First-principles data

Q: What does GGA-PBE give for orthorhombic Cu2MnGeS4 (sheared by +1.5% between the [001] and [100] axes) (remark: doubtful: the gap is so narrow that the bands may be inverted)?
A: The harmonic mean of the directional hole effective masses is 0.325 m0.

Q: What does mBJ give for HgZnSTe (P3m1)?
A: The harmonic mean of the directional hole effective masses is 0.204 m0.

Q: What does GGA-PBE give for GeSiO4 (I-4) (remark: doubtful)?
A: The harmonic mean of the directional hole effective masses is 5.491 m0.

Task: estimate the r2SCAN+rVV10 result for WMoSSe3 (No. 156) (sheared by +4.5% between the [1-100] and [11-20] axes).
Answer: harmonic mean of the directional hole effective masses 0.844 m0, strain energy E_s 9.943 meV per atom and shear stress 3.525 GPa

Task: estimate the r2SCAN meta-GGA result for YLuTa2O8 (No. 5) (-1.2% (001) biaxial strain).
Answer: harmonic mean of the directional hole effective masses 1.836 m0, strain energy E_s 3.281 meV per atom and mean in-plane stress (negative in compression) -3.293 GPa

Task: estimate the GGA-PBEsol result for Zn6SeTe5 (P3m1) (+1% uniaxial strain along [1-100]).
Answer: harmonic mean of the directional hole effective masses 0.216 m0, strain energy E_s 0.509 meV per atom and longitudinal stress in uniaxial tension (+) or compression (−) 0.659 GPa

Task: estimate the GGA-PBE result for MgCd3Te4 (No. 38).
Answer: harmonic mean of the directional hole effective masses 0.204 m0

Task: estimate the DFT-LDA result for delafossite ScCuO2 (No. 166) (under 3 GPa) (remark: doubtful).
Answer: harmonic mean of the directional hole effective masses 0.858 m0

Q: What does r2SCAN meta-GGA give for Hf3ZrO8 (No. 1)?
A: The harmonic mean of the directional hole effective masses is 1.919 m0.

Q: What does r2SCAN meta-GGA give for Pb3S2Se (No. 164) (remark: doubtful)?
A: The harmonic mean of the directional hole effective masses is 0.143 m0.

Q: What does DFT-LDA give for Ge2Bi2S5 (No. 8)?
A: The harmonic mean of the directional hole effective masses is 0.327 m0.

Q: What does DFT-LDA give for K4ZnP2 (No. 20) (+1.5% (001) biaxial strain) (remark: doubtful)?
A: The harmonic mean of the directional hole effective masses is 1.305 m0.

Q: What does RPBE give for CdSiCS (No. 156)?
A: The harmonic mean of the directional hole effective masses is 0.408 m0.

Q: What does DFT-LDA give for GaAlO3 (No. 8) (-1% (010) biaxial strain)?
A: The harmonic mean of the directional hole effective masses is 3.917 m0.

Q: What does GFN1-xTB (tight binding) give for PbSi3C4 (No. 156)?
A: The harmonic mean of the directional hole effective masses is 1.504 m0, the G_H is 108.5 GPa, the Young's modulus E in the Hill approximation is 269.6 GPa, the C11 is 336.7 GPa and the C12 is 109.0 GPa.

Q: What does GGA-PBE give for Sc2Ga3Al3N8 (No. 6)?
A: The harmonic mean of the directional hole effective masses is 0.673 m0.

Q: What does GGA-PBEsol give for La4Ti3O12 (No. 148) (-0.75% (0001) biaxial strain) (remark: doubtful)?
A: The harmonic mean of the directional hole effective masses is 1.283 m0.

Q: What does mBJ give for AlBP2 (Pm) (-0.5% uniaxial strain along [001])?
A: The harmonic mean of the directional hole effective masses is 0.418 m0.

Task: estimate the GGA-PBE result for open-framework Si (Si24) (Cmcm) (-3.6% uniaxial strain along [010], other dimensions held).
Answer: harmonic mean of the directional hole effective masses 0.297 m0, strain energy E_s 17.79 meV per atom and longitudinal stress in uniaxial tension (+) or compression (−) -7.288 GPa
Experiment gives unstrained Si (Fd-3m) a hole mass of 0.54 m_e.

Q: What does DFT-LDA give for In2GaAlO6 (No. 146)?
A: The harmonic mean of the directional hole effective masses is 1.666 m0.

Q: What does GGA-PBEsol give for CsRbAgAsCl6 (No. 216)?
A: The harmonic mean of the directional hole effective masses is 0.359 m0.

Task: estimate the r2SCAN meta-GGA result for a 2D slab of SnGeBi4Te8.
Answer: harmonic mean of the directional hole effective masses 0.606 m0

Task: estimate the DFT-LDA result for alpha-PbO2-type TiO2 (-0.5% strain applied along the [001] axis).
Answer: harmonic mean of the directional hole effective masses 1.455 m0, strain energy E_s 0.245 meV per atom and longitudinal stress in uniaxial tension (+) or compression (−) -1.356 GPa
When unstrained TiO2 (anatase, I41/amd) is measured, the hole mass is 0.8 m_e.

Q: What does vdW-DF-cx give for H2SeO3 (No. 1)?
A: The harmonic mean of the directional hole effective masses is 2.901 m0.

Q: What does GGA-PBE give for InGaAlN3 (No. 8) (remark: doubtful)?
A: The harmonic mean of the directional hole effective masses is 0.411 m0.

Task: estimate the rev-vdW-DF2 result for HfZr3O8 (P-4m2) (-0.8% biaxial strain in the (001) plane) (remark: doubtful).
Answer: harmonic mean of the directional hole effective masses 1.221 m0

Q: What does GGA-PBE give for InScAl2Sb4 (No. 25)?
A: The harmonic mean of the directional hole effective masses is 0.315 m0.

Task: estimate the GGA-PBE result for Sr2ZnTeO6 (No. 12) (remark: doubtful).
Answer: harmonic mean of the directional hole effective masses 1.865 m0

Task: estimate the DFT-LDA result for KBiTe2 (R-3m) (+1.6% biaxial strain in the (0001) plane) (remark: doubtful).
Answer: harmonic mean of the directional hole effective masses 1.256 m0

Task: estimate the GGA-PBEsol result for MnZnO3 (R32) (+3% biaxial strain in the (0001) plane) (remark: doubtful).
Answer: harmonic mean of the directional hole effective masses 5.084 m0 and strain energy E_s 18.11 meV per atom

Task: estimate the GGA-PBE result for Sn2ZrTiO6 (P4mm).
Answer: harmonic mean of the directional hole effective masses 0.490 m0

Q: What does GGA-PBE give for AlPb2NbO6 (Pmm2)?
A: The harmonic mean of the directional hole effective masses is 0.514 m0.